At the r²SCAN+rVV10 on r²SCAN geometries level, cleavage along the (111) plane of Ga2O3 (C2/m) (β-Ga2O3 type, a > c > b, monoclinic angle 104°, cut across a 1.16 Å interlayer spacing, O termination on both faces) (remark: not checked against measurements) shows an ideal work of separation W_sep to create two unrelaxed surfaces of 4.51 J/m² and a σ_max of the rigid traction–separation curve (estimated at the r²SCAN peak position) of 35.0 GPa. According to r²SCAN+rVV10 on r²SCAN geometries, cleavage along the (10-10) plane of SiC (P63mc) (6H polytype, a cut that shares one atomic plane's atoms between the two sides, with Si and C outermost on both sides) (remark: not checked against measurements; this cut was chosen for its relaxed work, and a flat one may break fewer bonds) has an ideal work of separation W_sep to create two unrelaxed surfaces of 7.99 J/m² and a σ_max of the rigid traction–separation curve (estimated at the r²SCAN peak position) of 58.1 GPa.